First-principles data

Pt4B(10-11) slab (R-3m, #166), 2 Pt termination above B by DFT-r2SCAN -> surface energy 1.77 J/m2
KAs4O6(N3) (P6/mmm, #191), (10-10)-oriented surface, half a layer of O termination above 2 As, from the bulk band edges by DFT-HSE06 -> ionization potential 5.53 eV